First-principles data

gas-phase reaction BMe2(vinyl) → BMe2 + vinyl / PBE0-D3(BJ) (remark: not checked against measurements) / bond dissociation enthalpy (BDE) at 298 K 462.1 kJ/mol / ΔS_rxn at 298 K and 1 bar 181 J/(mol K)
gas-phase reaction W(OtBu)5 → W(OtBu)4 + OtBu / r²SCAN-D4//PBE0-D3(BJ) (remark: not checked against measurements) / bond dissociation enthalpy (BDE) at 298 K 278.8 kJ/mol
gas-phase reaction ReO3(OMe) → ReO3 + OMe / ωB97M(2)//PBE0-D3(BJ) (remark: not checked against measurements) / bond dissociation enthalpy (BDE) at 298 K 403.6 kJ/mol
gas-phase reaction La(NiPr2)3 → La(NiPr2)2 + NiPr2 / ωB97M-V//PBE0-D3(BJ) (remark: not checked against measurements) / bond dissociation enthalpy (BDE) at 298 K 365.4 kJ/mol / Gibbs free energy of reaction at 298 K and 1 bar 306 kJ/mol / Gibbs free energy of reaction at 500 K and 1 bar 263 kJ/mol / Gibbs free energy of reaction at 700 K and 1 bar 219 kJ/mol
the gas-phase reaction Rh(EtCp)(chd) → Rh(chd) + EtCp, chd: 1,3-cyclohexadiene / r²SCAN-D4//PBE0-D3(BJ) (remark: not checked against measurements; a structure keeps a stray imaginary mode) / bond dissociation enthalpy (BDE) at 298 K 438.0 kJ/mol
gas-phase reaction InF3(CO) → InF3 + CO / r²SCAN-D4//PBE0-D3(BJ) (remark: this method missed its lab check) / bond dissociation enthalpy (BDE) at 298 K 48.0 kJ/mol
gas-phase reaction Zn(acac)2(py) → Zn(acac)2 + pyridine, acac: acetylacetonato, py: pyridine / PBE0-D3(BJ) (remark: not checked against measurements) / bond dissociation enthalpy (BDE) at 298 K 41.5 kJ/mol / ΔS_rxn at 298 K and 1 bar 154 J/(mol K)
gas-phase reaction Ta(SiH3)F4 → TaF4 + SiH3 / CCSD(T)//PBE0-D3(BJ) (remark: not checked against measurements) / bond dissociation enthalpy (BDE) at 298 K 225.5 kJ/mol
the gas-phase reaction P(iPr)3 → P(iPr)2 + iPr / r²SCAN-D4//PBE0-D3(BJ) / bond dissociation enthalpy (BDE) at 298 K 239.9 kJ/mol
the gas-phase reaction Mo(NtBu)2(NH2)2 → Mo(NtBu)2(NH2) + NH2 / ωB97M(2)//PBE0-D3(BJ) (remark: not checked against measurements) / bond dissociation enthalpy (BDE) at 298 K 357.3 kJ/mol
the gas-phase reaction Hf(OMe)4(SMe2) → Hf(OMe)4 + Me2S / CCSD(T)//PBE0-D3(BJ) (remark: not checked against measurements) / bond dissociation enthalpy (BDE) at 298 K 39.8 kJ/mol
gas-phase reaction Mo(C6H6)2 → Mo(C6H6) + C6H6 / PBE0-D3(BJ) (remark: not checked against measurements) / bond dissociation enthalpy (BDE) at 298 K 339.5 kJ/mol / ΔS_rxn at 298 K and 1 bar 181 J/(mol K)